HSE06 hybrid DFT run on Si⁰→Si³⁺→O jump of germanium in Si(110)/SiO₂ interface model B (entry 20: Si-Si distance 2.37 Å, Si-O-Si angle 132°) at an applied strain of +4.0% finished: migration barrier Em = 1.61 eV